Calculated properties

* L12 Pt3Sn (space group Pm-3m), -0.5% biaxial strain in the (111) plane: HSE06 calculated VBM–CBM gap 0.00 eV
* Sn3P4 (space group P-43m): PBEsol (remark: doubtful) κ_l,avg (300 K) 10.17 W/mK, direction-averaged lattice contribution to the thermal conductivity at 300 K with every element isotopically pure 11.09 W/mK